crystal  case  method  bond length from Fe to the ligand's carbonyl O [Å]  shortest bond length from Fe to water [Å]  longest bond length from Fe to water [Å]
aqueous [Fe(CH4N2O)(H2O)5]³⁺  octahedral, sextet, ligand bound by 1 carbonyl O; ligand, in any protonation state: urea  B3LYP-D4/C-PCM with no outer waters  1.898  2.046  2.091